{"compound": "monoclinic HfO2", "space_group": "P21/c", "system": "S on O's site next to Sc on Hf's site, charge 0, spin 1/2, on the O site with 3 Hf at a mean 2.08 Å, about C1 symmetry, nucleus: Hf with 6 O at 2.07 to 2.19 Å and 1 S at 2.44 Å, 2.44 Å from the atom with the most spin", "method": "PBEsol on HSE06 geometries", "remark": "this charge is never the stable one", "integrated spin magnetization in the atom's Voronoi volume [electrons]": 0.002}
{"compound": "diamond cubic Si", "space_group": "Fd-3m", "system": "Au on Si's site next to Sb on Si's site, charge 0, spin 1, about C3v symmetry, nucleus: Au with 3 Si at 2.39 to 2.40 Å and 1 Sb at 2.62 Å, part of the defect and with the most spin", "method": "PBEsol on HSE06 geometries", "remark": "the ground state is unsure", "integrated spin magnetization in the atom's Voronoi volume [electrons]": 0.307}
{"compound": "3C-SiC", "system": "complex of a B-for-C substitution and a P-for-Si substitution, 3C polytype, charge +1, spin 1/2, about Cs symmetry, nucleus: Si with 3 C at 1.87 to 1.90 Å and 1 B at 2.01 Å, 2.01 Å from the atom with the most spin, mean of 2 alike", "method": "DD-PBE0 on HSE06 geometries", "remark": "probably depends on the cell's size", "integrated spin magnetization in the atom's Voronoi volume [electrons]": 0.063}